DFT results

- ThZrTiO6 (Cm, #8), uniaxial ε_[100] = +1.6%, ε_⊥ = 0: PBEsol (remark: doubtful) m_e* 3.58 m₀
- ordered Ge0.5Sn0.5PbC (I-4m2, #119): PBEsol cell volume per atom 22 A^3/atom